When Cu2InTh2 (space group P4/mbm) is calculated with DFT (r2SCAN), the cell volume per atom is 22.7 A^3/atom.
We ran DFT (r2SCAN) on the neutral Zn vacancy (V_{Zn}) in CdSe2Zn (space group P-4m2) and found that its net moment change per monovacancy (ΔM_vac) is 0.00 μB.
When a (10-10)-oriented surface of CaIn3Nd5 (space group P-62m) is calculated with RPBE, the DFT (RPBE) adsorption energy for H* is -0.96 eV, the OH adsorption energy using the revised PBE functional of Hammer, Hansen and Nørskov is -2.47 eV and the difference in adsorption energy (H minus OH) calculated with the RPBE functional is 1.51 eV.
We ran DFT-PBEsol on the (310) surface of Sc3TlB (space group Pm-3m) and found that its E_surf is 1.54 J/m^2.
When a (323)-oriented surface of CdHg3Mg8Se12 (space group P1) is calculated with DFT (r2SCAN), the E_surf is 0.43 J/m^2.
When Ca5N6Ti2 (space group C2/c) is calculated with hybrid DFT (HSE06), the magnetic moment per atom is 0.00 Bohr magnetons per atom.
When Bi3O12SbW2 (space group P1) is calculated with r²SCAN+U, the formation energy per atom is -1.83 eV atom⁻¹.
We ran r²SCANh on C15Mg32P (space group Im-3m) and found that its formation energy per atom is 0.14 eV atom⁻¹.
When As2LiPd7 (space group I4/mmm) is calculated with DFT-PBEsol, the formation energy per atom is -0.36 eV atom⁻¹.
We ran r²SCAN+rVV10 on Bi3S6Sb (space group Pmc21) and found that its B0 is 35 GPa.
When Y3HgSe2 (space group P-3m1) is calculated with r²SCAN+rVV10, the modulus of elasticity in shear is 40 GPa and the modulus of elasticity is 103 GPa.
We ran DFT (r2SCAN) on Ti8NiZn3 (space group P4/mmm) and found that its modulus of elasticity in shear is 58 GPa and its modulus of elasticity is 150 GPa.